Calculated properties

formula	symmetry	system	theory	net magnetic moment μ [Bohr magnetons per atom]	expt.
MoReTe4	P-6m2	-	PBE+D3(BJ)	0.09	-
NiAs-type MnSb	P63/mmc	+1% biaxial strain in the (0001) plane	PBE	1.62	unstrained MnSb (P63/mmc): saturation moment per atom = 1.75 μB